Computed values

When an O atom (bonded to 1 Ga and 2 Zn; 2.76 Å from the defect) at interstitial H (charge -1; as H on metal; nearest metals Ga at 1.6 Å, In at 2.1 Å, Zn at 2.6 Å, Zn at 3.2 Å and Zn at 3.3 Å) in amorphous InGaZnO4 (cooled at 3 K/ps) is calculated with HSE06 on r²SCAN geometries (remark: such values missed their lab check; a learned potential made the glass; usually not the lowest form at this charge; includes a lasting rearrangement of the glass), the ¹⁷O NMR quadrupolar coupling parameter C_Q is 5.36 MHz.